Calculated properties

Formula & Space group & System & Method & Remark & Result \\
\hline
CuAg$_{2}$AuSn$_{2}$ & No. 164 & - & PET-OMat-S (machine-learned potential) & - & second-order elastic constant C$_{11}$ 81.44 GPa; second-order elastic constant C$_{12}$ 87.63 GPa; second-order elastic constant C$_{13}$ 59.43 GPa; second-order elastic constant C$_{33}$ 71.39 GPa; second-order elastic constant C$_{44}$ -0.38 GPa \\
bcc Ti & - & - & PBE & doubtful: the cell is unstable against strain in DFT & second-order elastic constant C$_{11}$ 90.72 GPa; second-order elastic constant C$_{12}$ 113.4 GPa; second-order elastic constant C$_{44}$ 39.23 GPa \\
Ni$_{4}$Cu$_{3}$In$_{7}$ & No. 156 & - & PET-OMat-S (machine-learned potential) & - & second-order elastic constant C$_{11}$ 39.93 GPa; second-order elastic constant C$_{12}$ 50.43 GPa; second-order elastic constant C$_{13}$ 47.98 GPa; second-order elastic constant C$_{33}$ 82.79 GPa; second-order elastic constant C$_{44}$ 7.63 GPa \\
ScPS$_{4}$ & No. 82 & - & LDA & doubtful: the cell is unstable against strain in DFT & second-order elastic constant C$_{11}$ 57.07 GPa; second-order elastic constant C$_{12}$ 17.04 GPa; second-order elastic constant C$_{13}$ 12.99 GPa; second-order elastic constant C$_{33}$ 27.72 GPa; second-order elastic constant C$_{44}$ 16.98 GPa \\
La & No. 139 & - & PBEsol & doubtful: the cell is unstable against strain in DFT & second-order elastic constant C$_{11}$ 25.13 GPa; second-order elastic constant C$_{12}$ 52.82 GPa; second-order elastic constant C$_{13}$ 12.78 GPa; second-order elastic constant C$_{33}$ 53.74 GPa; second-order elastic constant C$_{44}$ 19.24 GPa \\
Pd & No. 139 & - & r2SCAN & doubtful: the cell is unstable against strain in DFT & second-order elastic constant C$_{11}$ 165.3 GPa; second-order elastic constant C$_{12}$ 200.3 GPa; second-order elastic constant C$_{13}$ 176.2 GPa; second-order elastic constant C$_{33}$ 202.7 GPa; second-order elastic constant C$_{44}$ 82.66 GPa \\
PtAg$_{4}$ & No. 229 & - & PET-OMat-S (machine-learned potential) & - & second-order elastic constant C$_{11}$ 64.26 GPa; second-order elastic constant C$_{12}$ 69.50 GPa; second-order elastic constant C$_{44}$ 46.25 GPa \\
Fe$_{4}$C & No. 221 & on the lattice of Fe4N & r2SCAN & doubtful & second-order elastic constant C$_{11}$ 240.4 GPa; second-order elastic constant C$_{12}$ 189.9 GPa; second-order elastic constant C$_{44}$ -67.53 GPa \\
CuGa5Se8 & F-43m & - & SevenNet-l3i5 (machine-learned potential) & - & second-order elastic constant C$_{11}$ 50.39 GPa; second-order elastic constant C$_{12}$ 65.47 GPa; second-order elastic constant C$_{44}$ 34.07 GPa \\
ZnSnO$_{2}$ & No. 99 & - & SevenNet-0+D3(BJ) (machine-learned potential) & doubtful: it relaxed to a cell whose proportions differ from the given one's by over 8% & second-order elastic constant C$_{11}$ 82.10 GPa; second-order elastic constant C$_{12}$ 61.22 GPa; second-order elastic constant C$_{13}$ 8.38 GPa; second-order elastic constant C$_{33}$ 34.28 GPa; second-order elastic constant C$_{44}$ -3.62 GPa \\
BiTaC$_{2}$ & No. 160 & - & MACE-MPA-0+D3(BJ) (machine-learned potential) & doubtful: it relaxed to a cell whose proportions differ from the given one's by over 8% & second-order elastic constant C$_{11}$ 176.0 GPa; second-order elastic constant C$_{12}$ 101.7 GPa; second-order elastic constant C$_{13}$ 84.71 GPa; second-order elastic constant C$_{33}$ 187.0 GPa; second-order elastic constant C$_{44}$ -9.77 GPa \\
LiTl & No. 227 & on the lattice of LiCd & PET-MAD-S 1.6 (machine-learned potential) & - & second-order elastic constant C$_{11}$ 60.00 GPa; second-order elastic constant C$_{12}$ 70.65 GPa; second-order elastic constant C$_{44}$ 22.59 GPa \\
HfZr2SiO8 & I-4 & - & SevenNet-0 (machine-learned potential) & - & second-order elastic constant C$_{11}$ 225.8 GPa; second-order elastic constant C$_{12}$ 301.5 GPa; second-order elastic constant C$_{13}$ 123.2 GPa; second-order elastic constant C$_{33}$ 297.9 GPa; second-order elastic constant C$_{44}$ -4.20 GPa \\
RuSi2 & Fm-3m & - & MACE-MPA-0 (machine-learned potential) & doubtful: the cell is unstable against strain in DFT & second-order elastic constant C$_{11}$ 121.9 GPa; second-order elastic constant C$_{12}$ 171.8 GPa; second-order elastic constant C$_{44}$ 18.74 GPa \\
AgIO$_{3}$ & No. 173 & - & MACE-MPA-0 (machine-learned potential) & - & second-order elastic constant C$_{11}$ 10.27 GPa; second-order elastic constant C$_{12}$ 18.68 GPa; second-order elastic constant C$_{13}$ 8.66 GPa; second-order elastic constant C$_{33}$ 40.53 GPa; second-order elastic constant C$_{44}$ 1.13 GPa \\
BaSnS3 & P63/mmc & - & PET-OMAD-S (machine-learned potential) & - & second-order elastic constant C$_{11}$ 81.19 GPa; second-order elastic constant C$_{12}$ 26.25 GPa; second-order elastic constant C$_{13}$ 11.48 GPa; second-order elastic constant C$_{33}$ 100.6 GPa; second-order elastic constant C$_{44}$ -54.60 GPa \\
Ag$_{2}$GaAlO$_{4}$ & No. 164 & - & PBE & doubtful & second-order elastic constant C$_{11}$ 246.9 GPa; second-order elastic constant C$_{12}$ 81.81 GPa; second-order elastic constant C$_{33}$ 411.7 GPa; directional harmonic mean hole mass ⟨1/m$_{h}$*⟩⁻¹ 3.970 m0 \\
Y4As2Te3 & P-6m2 & - & PBE & doubtful: the cell is unstable against strain in DFT & second-order elastic constant C$_{11}$ 25.62 GPa; second-order elastic constant C$_{12}$ 107.5 GPa; second-order elastic constant C$_{13}$ 18.09 GPa; second-order elastic constant C$_{33}$ 81.49 GPa; second-order elastic constant C$_{44}$ 10.05 GPa \\
IrNiSi$_{2}$ & No. 99 & - & PET-OMat-S (machine-learned potential) & doubtful: the cell is unstable against strain in DFT & second-order elastic constant C$_{11}$ 175.2 GPa; second-order elastic constant C$_{12}$ 232.5 GPa; second-order elastic constant C$_{13}$ 156.4 GPa; second-order elastic constant C$_{33}$ 377.1 GPa; second-order elastic constant C$_{44}$ 109.1 GPa \\
PbZnSSe & No. 160 & - & PBEsol & doubtful: the cell is unstable against strain in DFT & second-order elastic constant C$_{11}$ 69.24 GPa; second-order elastic constant C$_{12}$ 55.32 GPa; second-order elastic constant C$_{13}$ 17.60 GPa; second-order elastic constant C$_{33}$ 22.17 GPa; second-order elastic constant C$_{44}$ -3.28 GPa \\
LaTiY$_{2}$O$_{6}$ & No. 156 & - & SevenNet-l3i5 (machine-learned potential) & - & second-order elastic constant C$_{11}$ 125.2 GPa; second-order elastic constant C$_{12}$ 215.9 GPa; second-order elastic constant C$_{13}$ 108.6 GPa; second-order elastic constant C$_{33}$ 149.8 GPa; second-order elastic constant C$_{44}$ 63.09 GPa \\
AuBiSe$_{2}$ & No. 166 & - & PET-OMat-S (machine-learned potential) & - & second-order elastic constant C$_{11}$ 77.71 GPa; second-order elastic constant C$_{12}$ 72.14 GPa; second-order elastic constant C$_{13}$ 51.87 GPa; second-order elastic constant C$_{33}$ 72.25 GPa; second-order elastic constant C$_{44}$ -14.29 GPa \\
AuBr & F-43m & - & PBEsol & doubtful: the cell is unstable against strain in DFT & second-order elastic constant C$_{11}$ 46.84 GPa; second-order elastic constant C$_{12}$ 46.41 GPa; second-order elastic constant C$_{44}$ -161.0 GPa \\
Co$_{2}$NiPt$_{3}$ & No. 164 & - & PET-OMat-S (machine-learned potential) & - & second-order elastic constant C$_{11}$ 297.6 GPa; second-order elastic constant C$_{12}$ 177.1 GPa; second-order elastic constant C$_{13}$ 104.7 GPa; second-order elastic constant C$_{33}$ 368.2 GPa; second-order elastic constant C$_{44}$ 0.42 GPa \\